* (100) ScF₃ at the fivefold site, reaction Sc(py)* + 3 F* → Sc vacancy + ScF3(py)(g) (py = pyridine) at a top Sc atom (originally bonded to 5 F), 1.62 nm² cell: RPBE//r2SCAN+rVV10 (remark: not checked against measurements; the vacancy's form may be peculiar to r2SCAN+rVV10) desorption energy (E_des) of the etch product 4.32 eV
* CaF2(111), reaction Ca(CH3)* + F* → Ca vacancy + CaF(CH3)(g) at a top Ca atom (originally bonded to 7 F), 1.52 nm² cell: HSE06-D3(BJ)//r2SCAN+rVV10 (remark: not checked against measurements) desorption energy (E_des) of the etch product 6.04 eV
* (100) HfF₄ surface, reaction Hf(NMe2)3* + F* → Hf vacancy + HfF(NMe2)3(g) at a top Hf atom (originally bonded to 6 F), 1.52 nm² cell: RPBE//r2SCAN+rVV10 (remark: not checked against measurements; a state may be metastable) desorption energy (E_des) of the etch product -1.21 eV
* fluorinated wurtzite ZnO(101̄0) with 11.9 F/nm², reaction Zn(CH3)2* → Zn vacancy + Zn(CH3)2(g) at a top Zn atom (originally bonded to 4 F and 1 O), 1.34 nm² cell: RPBE//r2SCAN+rVV10 (remark: not checked against measurements; a state may be metastable; the surface is metastable, as it has a lower form) desorption energy (E_des) of the etch product -0.04 eV